1. Ti (P63/mmc), Be on Ti's site at the I2 stacking fault on (0001): r2SCAN (remark: this method probably overstates the magnetism) distance from Be to its nearest atom (on the site nearest the fault plane) 2.817 Å, distance from Be to its nearest atom (far from the fault) 2.784 Å, relaxation volume (far from the fault) -8.4 Å³
2. vacant O site near the interface of SiO₂ on the (001) surface of Si₀.₅Ge₀.₅ strained to Si, 5.7 Å into the amorphous SiO2 from interface 1, total charge 0, reaction: Si-Si + HF → Si-F + H-Si: HISS (remark: one path at one site in one model; the reactants have a lower arrangement; not checked against measurements) energy of the initial state relative to the neutral site alone and HF in the gas 0.11 eV